* B2 RuAl, element: Ru: PBEsol, harmonic DFT-PBEsol per-axis ⟨u²⟩^(1/2) of Ru at T = 298 K 0.060 Å